[LAK on r2SCAN geometries] amorphous InGaZnO4, O atom (bonded to 1 In, 2 Ga and 1 Zn at 1.87 to 2.17 Å), defect-free, quenched sample 4 (remark: such values missed their lab check; a learned potential made the glass): quadrupole coupling C_Q of ¹⁷O = 3.29 MHz